DFT results

Compound	System	Theory	Remark	F 1s BE (vs. E_vac of the adsorbate-free surface, one-point calibration to experiment) [eV]
clean monoclinic HfO2(-111) slab	F atom (bonded to C; F-C 1.37 Å) of intact adsorbed hexafluorobutadiene, adsorbed at a surface density of 0.76 × 10¹⁴ per cm²	PBEsol ΔSCF on r²SCAN+rVV10 geometries	its lab check passed, but had no case like this; at best metastable, as a reacted form is lower	691.41